Computed values

According to DFT-PBE, TaNbCN (space group P-6m2) (-2% biaxial strain in the (0001) plane) has a DOS within ~0.2 eV of EF of 0.461 states/eV per atom. According to HSE06@PBE, lonsdaleite (carbon) (under biaxial strain of +1% in the (0001) plane) has a calculated direct band gap of 6.123 eV. Experimentally, unstrained C (diamond, Fd-3m) has a smallest direct gap of 7.3 eV. At the DFT-PBE level, Ta4MnS8 (space group P63/mmc) ((0001) biaxial strain, ε∥ = +2.4%, ε⊥ = 0) shows a highest spin moment of any atom of 3.993 μ_B, an elastic strain energy of 15.63 meV per atom and a ⟨σ∥⟩ (tension positive) of 5.488 GPa. Experiment gives unstrained Mn0.25TaS2 (alloy) an ordered moment of 4.2 μB (for Mn, 4.2 K). At the PET-OMat-S (machine-learned potential) level, Hf2RuNiSi2 (space group R-3m) shows an average volume per atom of 17.4 Å³ per atom.